First-principles data

## W(001)/o-Hf0.5Zr0.5O2/W(001) heterostructure with excess O at an areal density of 6.0 nm⁻², H on O's site (1.1 Å outside the electrode's outer plane that the polarization points towards; nearest its centre are H at 0.0 Å, W at 2.0 Å and W at 2.0 Å) in a stack
PBEsol on r²SCAN geometries results
remark: atoms' shifts narrowly missed their lab check; one small model of the interface; the stack has a lower, rebuilt form; includes a wider rearrangement of the stack
initial-state W 4f XPS shift produced by the defect at a single atomic site 3.5 Å from its center: 0.04 eV
initial-state W 4f XPS shift produced by the defect at a single atomic site 3.6 Å from its center: 0.06 eV
initial-state O 1s XPS shift produced by the defect at a single atomic site 3.6 Å from its center: 0.28 eV
initial-state Zr 3d XPS shift produced by the defect at a single atomic site 3.9 Å from its center: 0.05 eV

## amorphous Al2O3 between W(110) electrodes with 6.2 more O per nm², interstitial O (3.3 Å into the electrode from the electrode's outer plane; nearest its centre are O at 0.0 Å, W at 2.0 Å and W at 2.0 Å) in a stack
PBEsol on r²SCAN geometries results
remark: atoms' shifts narrowly missed their lab check; one small model of the interface; the stack has a lower, rebuilt form
defect-induced initial-state W 4f binding-energy shift for one atom 2.0 Å from the defect center (3rd highest value among 3 site types at that distance): -0.01 eV
defect-induced W 4f core-level binding energy shift (initial-state approximation, single atom at 2.0 Å from the defect centre, 2nd highest in value of 3 groups there): 0.06 eV
defect-induced initial-state W 4f binding-energy shift for one atom 2.0 Å from the defect center (highest value among 3 site types at that distance): 0.24 eV
initial-state W 4f XPS shift produced by the defect at a single atomic site 2.1 Å from its center: 0.26 eV
defect-induced W 4f core-level binding energy shift (initial-state approximation, mean of 2 atoms at 2.6 Å from the defect centre): 0.14 eV
initial-state contribution to the defect-induced W 4f binding-energy shift ΔEB of an individual atom 3.2 Å from the defect center (algebraically lower of 2 distinct shifts at that distance): -0.03 eV

## monoclinic HfO2(010) between W(110) electrodes with 5.6 more O per nm², interstitial O (3.5 Å into the electrode from the electrode's outer plane; nearest its centre are O at 0.0 Å, W at 2.0 Å and W at 2.0 Å) in a stack
PBEsol on r²SCAN geometries results
remark: atoms' shifts narrowly missed their lab check; one small model of the interface
defect-induced initial-state W 4f binding-energy shift for one atom 2.0 Å from the defect center (3rd highest value among 3 site types at that distance): -0.01 eV
defect-induced W 4f core-level binding energy shift (initial-state approximation, single atom at 2.0 Å from the defect centre, 2nd highest in value of 3 groups there): 0.08 eV
defect-induced initial-state W 4f binding-energy shift for one atom 2.0 Å from the defect center (highest value among 3 site types at that distance): 0.25 eV
initial-state W 4f XPS shift produced by the defect at a single atomic site 2.2 Å from its center: 0.35 eV
initial-state W 4f XPS shift produced by the defect at a single atomic site 2.3 Å from its center: 0.29 eV
initial-state W 4f XPS shift produced by the defect at a single atomic site 2.7 Å from its center: 0.04 eV